Simulation summary

Q: What does r²SCAN+rVV10 give for NpPd2Sb (neptunium palladium antimonide) (P6_3/mmc)?
A: The volumetric mass density is 11.44 g/cm^3, the energy above the convex hull of competing phases is 48 meV per atom, the cohesive energy (E_coh) is 4.88 eV/atom and the total density of states (TDOS) at E_F is 0.50 per eV per atom.